At the DD-PBE0 + transition-state theory with r²SCAN prefactors level, amorphous gallium zinc oxide (Ga:Zn = 1:1 in atomic ratio) with interstitial oxygen (mean over sites) (remark: a learned potential made the glass; not checked against measurements; a lower hop is often missed; leaves out hops that are too fast for the theory, which lowers the mean) shows a log₁₀ of the minimum-barrier hop rate (per s) of the spare O²⁻ ion, charge -2, at 100 °C of 0.5, a log₁₀ of the minimum-barrier hop rate (per s) of the spare O²⁻ ion, charge -2, at 250 °C of 4.0 and a log₁₀ of the minimum-barrier hop rate (per s) of the spare O²⁻ ion, charge -2, at 400 °C of 6.0.